Calculated properties

PtAl3Cu2Ti4 (space group Amm2, no. 38)
functional: r²SCAN
density of states within about 0.4 eV of the Fermi level: 0.622 states/eV per atom
spin polarisation near the Fermi level: 3.71 %
largest spin moment on one atom: 0.651 μB